Computed values

amorphous SiO₂ slab bearing 4.1 OH per square nanometer of surface, band of the O-H stretch of hydrogen-bonded OH bonded to Si (the higher in wavenumber of 2 such; one mode per cell) at the reacting site before the step O-H* + Hf(NEtMe)4 → O-Hf(NEtMe)3* + HNEtMe, 1.5 nm² cell; DFT-PBEsol (remark: not checked against measurements; one small patch, and a learned potential made the glass; rough, from few k-points); in-plane IR intensity per cell (x + y) 650 km/mol
otherwise H-saturated Ge(110) surface, band of the Ge-H stretch of GeH bonded to three Ge (2 modes per cell) at the reacting site after the step SiH3CH3(g) → SiH2CH3* + H* (at two bonded surface atoms (bare Ge and bare Ge)), 1.4 nm² cell; DFT-PBEsol (remark: not checked against measurements; the product may have lower forms); integrated IR absorption intensity per cell, polarised along the surface normal 23 km/mol
H-terminated Si(100)-(2×1) (one H per dimer atom), band of the antisymmetric Si-Cl stretch of Cl bonded to Si (2 modes per cell) at the reacting site after the step Si-H* + SiCl4 → Si-SiCl3* + HCl, 1.2 nm² cell; r2SCAN+rVV10 (remark: not checked against measurements; this method's intensities are noisy on Si and Ge, and weak ones by twofold or more; the product may have lower forms); integrated IR absorption intensity per cell, polarised along the surface normal 10 km/mol
hydroxyl-terminated monoclinic HfO₂(1̄11) with 2.3 terminal and 2.3 bridged OH per nm², band of the Hf-O stretch of OH bonded to Hf (mixed with the motion of the slab's own bonds; one mode per cell) at the reacting site before the step O-H* + HfBr4 → O-HfBr3* + HBr, 1.3 nm² cell; rev-vdW-DF2 (remark: not checked against measurements; less sure, as it couples to atoms that were held); integrated IR absorption intensity per cell, polarised along the surface normal 22 km/mol
β-Si₃N₄(0001) with 6.0 NH₂/nm² and 6.0 NH/nm², band of the N-H stretch of weakly hydrogen-bonded NH2 bonded to Si (one mode per cell) at the reacting site after the step N-HfCl3* + NH3 → N-HfCl2(NH2)* + HCl (earlier: HfCl4 binds at N-H and loses Cl as HCl), 1.5 nm² cell; DFT-PBEsol (remark: not checked against measurements; the product may have lower forms; rough, from few k-points); in-plane IR intensity per cell (x + y) 980 km/mol
hydroxylated alpha-Al₂O₃ (0001) carrying 15.3 × 10¹⁴ bridging OH/cm², band of the O-C stretch of CH3 bonded to O (mixed with the rock of CH3 bonded to O; the higher in wavenumber of 2 such; one mode per cell) at the reacting site after the step O-H* + Hf(OMe)4 → O-Hf(OMe)3* + MeOH, 1.4 nm² cell; rev-vdW-DF2 (remark: not checked against measurements; the product may have lower forms); integrated IR absorption intensity per cell, polarised along the surface normal 60 km/mol
bare Ru(0001), band of the Al-Cl stretch of Cl bonded to Al (one mode per cell) at the reacting site after the step AlCl3 → AlCl2* + Cl*, 1.0 nm² cell; rev-vdW-DF2 (remark: not checked against measurements; the product may have lower forms); integrated IR absorption intensity per cell, polarised along the surface normal 55 km/mol
hydroxylated MgO(111), with 13.1 bridging OH per nm², band of the rock of CH3 bonded to Si (the highest in wavenumber of 3 such; 3 modes per cell) at the reacting site after the step O-H* + SiMe3(NMe2) → O-SiMe3* + HNMe2, 0.9 nm² cell; r2SCAN+rVV10 (remark: not checked against measurements; the product may have lower forms); integrated IR absorption intensity per cell, polarised along the surface normal 0.6 km/mol
H-covered In0.5Ga0.5P(001)-2×2, band of the bend of PH bonded to Ga, In and P (the higher in wavenumber of 2 such; one mode per cell) at the reacting site before the step PH3(g) + H* → PH2* + H2(g) (at a surface P atom; with one H on each dimer), 1.3 nm² cell; rev-vdW-DF2 (remark: not checked against measurements); integrated IR absorption intensity per cell, polarised along the surface normal 0.1 km/mol
otherwise H-covered 3C-SiC(001)-2×1, band of the bend of CH bonded to C and Si (the higher in wavenumber of 2 such; one mode per cell) at the reacting site after the step C2H2(g) → C2H2* (at the two atoms of one dimer (bare Si and bare Si)), 1.5 nm² cell; r2SCAN+rVV10 (remark: not checked against measurements; the product may have lower forms); integrated IR absorption intensity per cell, polarised along the surface normal 0.0 km/mol